Formula; Space group; Theory; Unscreened Drude plasma energy [eV]; Lowest unscreened intraband plasma energy over electric-field directions [eV]; ħω of the lowest plasmon [eV]; Solar energy absorption of an opaque layer [%]; Light transmittance τ_v of a 10 nm layer [%]; Hyperbolic spectral bandwidth Δ(ħω) [eV]
B6Ir11Zn6; Pmmm; r2SCAN meta-GGA; 3.06; 2.53; 23.94; 49; 26; 0.00